* RhMoNbTa in P4mm: HSE06 cell volume per atom 16.1 Å^3/atom
* Cd3Zn2Se2Te3 in Imm2: r2SCAN (remark: without LO-TO splitting) highest phonon wavenumber at q = 0 (without LO–TO splitting) 196 cm-1
* HfY3O in Pm-3m: LAK cell volume per atom 23.6 Å^3/atom
* AlGaAg2O4 in I-4: PBEsol formation energy from the elements -1.52 eV atom⁻¹
* Zn2CaSeO6 in R3: r²SCAN+D3(BJ) lowest optical phonon frequency at Γ (imaginary shown as negative) 106.9 cm-1, mean high-frequency relative permittivity 3.960, zero-frequency electronic refractive index (directional average) 1.990, birefringence (n_e − n_o) -0.043
* Mo2ReS4SeTe in Cm: LDA (remark: doubtful: it includes the strain energy of another functional's geometry) formation energy from the elements -0.68 eV atom⁻¹
* BaSnZr2O6 in Imm2: HSE06+BSE refractive index at λ = 589 nm from the Bethe–Salpeter equation 2.454
* cobalt monoboride (CoB) in P63/mmc: HSE06 near-Fermi-level density of states (DOS, window half-width ≈ 0.2 eV) 0.115 states/eV per atom
* AlInMg3S6 in R3m: rVV10 cell volume per atom 22.5 Å^3/atom
* CuGeAsTe in R3m: PET-MAD-S 1.6 (machine-learned potential) (remark: metallic, and in good metals electrons carry most of the heat; the lattice part leaves out scattering by electrons, so may be too high) electronic thermal conductivity at 300 K from the Wiedemann–Franz law (r2SCAN) 15.00 W/m·K, lowest optical phonon frequency at Γ (imaginary shown as negative) 51.96 cm-1, mean κ_lat (T = 300 K) 12.35 W/m·K, κ_L (⊥ c, 300 K) 12.90 W/m·K, lattice thermal conductivity parallel to c (300 K) 11.24 W/m·K, average lattice thermal conductivity of the isotopically pure crystal at 300 K 12.79 W/m·K
* AuSnSb2 in Cmmm, at 2 GPa: r2SCAN (remark: without LO-TO splitting) highest phonon wavenumber at q = 0 (without LO–TO splitting) 137 cm-1
* Al4GaAs4Sb in I-4m2: PBEsol formation energy from the elements -0.32 eV atom⁻¹